Crystal	Symmetry	System	Theory	Result
SrPd4In	F-43m	-	DFT-r2SCAN	ΔE$_{f}$ -0.5 eV atom⁻¹
TiMnRhSi	F-43m	-	DFT-r2SCAN	harmonic mean of the directional hole effective masses 0.399 m₀
ScCo$_{3}$B$_{2}$	P6/mmm	uniaxially strained by +1% along [11-20]	MACE-MPA-0 (machine-learned potential)	lowest zone-centre optic mode frequency (negative when imaginary) 150.9 cm^-1
RbSrSb	P4/nmm	with the lattice vectors of RbSrAs	DFT-HSE06	computed bandgap 2.2 eV
NaMgBN$_{2}$	I-4m2	-	SevenNet-0 (machine-learned potential)	average volume per atom 15 Å³/atom
BaMg$_{3}$La$_{2}$	P4/mmm	uniaxially strained by -4.5% along [110]	HISS	mean density of states in a window of roughly ±0.2 eV centred on E$_{F}$ 0.811 states/eV per atom; energy relative to the unstrained structure 10.36 meV per atom; uniaxial tensile stress (negative in compression) -1.909 GPa
InGa$_{2}$PSb$_{2}$	P3m1	-	TASK	mean density of states in a window of roughly ±0.2 eV centred on E$_{F}$ 0.050 states/eV per atom
ordered Ba$_{0.5}$Ca$_{0.5}$Te	P4/mmm	-	HISS	computed bandgap 2.6 eV